Calculated properties

According to r²SCAN, VWSn (I4/mmm) has a ΔH_f of 0.0 eV/atom.

According to r²SCAN, Ba4YRu3O12 (Cm) has a ΔH_f of -2.4 eV/atom.

At the r2SCAN+rVV10 level, KCdRuCl6 (P312) shows a ΔH_f of -1.3 eV/atom.

At the r²SCAN level, CsPaIrO6 (Imma) shows a ΔH_f of -2.2 eV/atom.

At the r2SCAN+rVV10 level, FrCuO (Cmcm) shows a ΔH_f of -1.0 eV/atom.

At the r²SCAN level, NbPd6Ag (P4/mmm) shows a ΔH_f of -0.3 eV/atom.

At the r²SCAN level, Li2Sn2S3 (C2/m) shows a ΔH_f of -0.9 eV/atom.

At the r2SCAN+rVV10 level, RbLiY2Se4 (Cmcm) shows a ΔH_f of -2.0 eV/atom.

According to r²SCAN, Sb5O6(PO4) (P2_12_12_1) has a ΔH_f of -1.6 eV/atom.

At the r2SCAN+rVV10 level, Fr3BAsP (Cc) shows a ΔH_f of -0.5 eV/atom.

According to r²SCAN, Cs3HfF7 (Cm) has a ΔH_f of -3.6 eV/atom.

At the r2SCAN+U level, Mg2Cr3O8 (P-1) shows a ΔH_f of -2.3 eV/atom.

At the r²SCAN level, CuNpTiS4 (Imma) shows a ΔH_f of -1.4 eV/atom.

According to r2SCAN+rVV10, Rb2KErCl6 (P21/c) has a ΔH_f of -2.5 eV/atom.

According to r²SCAN, Ti8InBi2 (C2/m) has a ΔH_f of -0.2 eV/atom.

According to r²SCAN, Ca2IrAgC (P4/mmm) has a ΔH_f of -0.3 eV/atom.

At the r²SCAN level, Na2SrHgF8 (P2/m) shows a ΔH_f of -2.5 eV/atom.

At the r²SCAN level, CaSeO3 (P21) shows a ΔH_f of -2.0 eV/atom.

According to r2SCAN+rVV10, RbHPo (Amm2) has a ΔH_f of -0.6 eV/atom.

At the r2SCAN+U level, Ac2CuMnO6 (C2/m) shows a ΔH_f of -2.7 eV/atom.

According to r2SCAN+U+rVV10, KCu2CrCl8 (P-1) has a ΔH_f of -1.2 eV/atom.

According to r²SCAN, YNiSn2 (Immm) has a ΔH_f of -0.6 eV/atom.

According to r²SCAN, Ce3PbSn6 (Cmmm) has a ΔH_f of -0.6 eV/atom.

At the r²SCAN level, Cs2AgAu (Amm2) shows a ΔH_f of -0.2 eV/atom.